Calculations on ThCuPO in P4/nmm, no. 129 (biaxial ε$_∥$ = -1%, (110) plane) with MACE-MPA-0 (machine-learned potential) yield a strain energy per atom of 2.011 meV/atom and a mean in-plane stress σ$_∥$ (positive = tensile) of -2.049 GPa.
Calculations on CdGa$_4$P$_4$S in R3m, no. 160 (biaxial ε$_∥$ = +1.5%, (10$\bar{1}$0) plane) with PBEsol yield a strain energy per atom of 4.395 meV/atom and a mean in-plane stress σ$_∥$ (positive = tensile) of 2.365 GPa.
With r2SCAN, we obtain for ordered In$_{0.75}$Ga$_{0.25}$As$_{0.5}$Sb$_{0.5}$ in Pmm2, no. 25 (biaxial ε$_∥$ = -1.5%, (001) plane) a strain energy per atom of 3.363 meV/atom and a mean in-plane stress σ$_∥$ (positive = tensile) of -1.208 GPa.
With MACE-MPA-0 (machine-learned potential), we obtain for MgRh4CoGa2 in P4/mmm (+2.4% shear strain between [001] and [110]) a strain energy per atom of 2.540 meV/atom and a shear stress component of 2.429 GPa.
With MACE-MPA-0 (machine-learned potential), we obtain for the Ta-Ni compound Ta$_7$Ni in Im$\bar{3}$m, no. 229 (biaxial ε$_∥$ = +0.75%, (110) plane) a strain energy per atom of 1.463 meV/atom and a mean in-plane stress σ$_∥$ (positive = tensile) of 1.776 GPa.
With PBEsol, we obtain for manganese(III) oxide in R$\bar{3}$, no. 148 (biaxial ε$_∥$ = -3%, (0001) plane) (remark: doubtful: two programs disagree under PBEsol) a strain energy per atom of 6.008 meV/atom.
With GFN1-xTB (tight binding), we obtain for InAl3PAs3 in Pmm2 (-0.8% uniaxial strain along [001]) a strain energy per atom of 0.164 meV/atom and a uniaxial stress σ (positive in tension) of -0.278 GPa.
Calculations on Ge7Si in P-4m2 (-1% uniaxial strain along [100]) with GFN1-xTB (tight binding) yield a strain energy per atom of 0.688 meV/atom and a uniaxial stress σ (positive in tension) of -0.931 GPa.
Calculations on potassium gold copper selenide (K$_2$AuCuSe$_2$) in C2/m, no. 12 (biaxial ε$_∥$ = -1.5%, (010) plane) with MACE-MPA-0 (machine-learned potential) yield a strain energy per atom of 2.287 meV/atom and a mean in-plane stress σ$_∥$ (positive = tensile) of -0.776 GPa.
Calculations on PNO$_2$F$_6$ in C2/m, no. 12 (biaxial ε$_∥$ = -1%, (001) plane) with MACE-MPA-0+D3(BJ) (machine-learned potential) yield a strain energy per atom of 0.131 meV/atom and a mean in-plane stress σ$_∥$ (positive = tensile) of -0.151 GPa.
With PBEsol, we obtain for Cs$_2$HfF$_4$Br$_2$ in C2/m, no. 12 (biaxial ε$_∥$ = +1%, (001) plane) a strain energy per atom of 0.227 meV/atom and a mean in-plane stress σ$_∥$ (positive = tensile) of 0.223 GPa.
Calculations on NaTaI6 in C2/m (-1% equibiaxial strain in (010)) with r²SCAN+D3(BJ) yield a strain energy per atom of 0.868 meV/atom and a mean in-plane stress σ$_∥$ (positive = tensile) of -0.353 GPa.